Calculated properties

At the r2SCAN meta-GGA level, TlAsTeO6 (P312) shows a G-modulus of 31 GPa and a Young's modulus of 80 GPa.

According to r2SCAN meta-GGA, LaSc(BO3)2 (R-3) (no spin) has a G-modulus of 51 GPa and a Young's modulus of 138 GPa.